Within PBEsol, scheelite-type HfGeO₄ is found to have a mass per unit volume of 8.48 g/cm3 and an E_hull (compound itself excluded from the hull) of -11 meV per atom.
orthorhombic CaSeO₄ in Pbcn, No. 60 was studied in r²SCAN, where its mass per unit volume equals 4.05 g/cm3, its E_hull (compound itself excluded from the hull) equals 180 meV per atom and its cohesive energy equals 4.28 eV atom⁻¹. In the lab, CaSeO4 (tetragonal, I41/a) shows a density of 3.93 g/cm³.
Within r2SCAN+U, monoclinic Co(IO₃)₂ in P2₁, No. 4 is found to have a mass per unit volume of 5.09 g/cm3 and an E_hull (compound itself excluded from the hull) of -60 meV per atom. Experiment gives Co(IO3)2 (phase not stated) a density of 5.08 g/cm³.
Within r²SCAN, orthorhombic Mn₃NiP₂ in Pmc2₁, No. 26 is found to have a mass per unit volume of 6.24 g/cm3, an E_hull (compound itself excluded from the hull) of -11 meV per atom, a cohesive energy of 4.13 eV atom⁻¹ and a total density of states (TDOS) at EF of 0.16 per eV per atom.